PrRu2Ge2 (space group I4/mmm); r2SCAN+rVV10; crystal density: 8.87 g/cm³; energy above the convex hull of competing phases: -117 meV atom⁻¹; density of states at the Fermi level: 0.41 per eV per atom